Computed values

Task: estimate the r2SCAN result for Mg1 Mn2 S4 [P2/m, No. 10].
Answer: mean on-site interatomic force constant (IFC) for Mg 94 N/m, mean on-site interatomic force constant (IFC) for Mn 138 N/m and mean on-site interatomic force constant (IFC) for S 120 N/m